First-principles data

* low-density amorphous InGaZnO4 (4.75 g/cm³), O atom (bonded to 1 Ga and 2 Zn at 1.86 to 1.96 Å), quenched structure 2, no defects: r2SCAN with semicore states (remark: such values missed their lab check; a learned potential made the glass) oxygen-17 quadrupolar coupling C_Q 4.51 MHz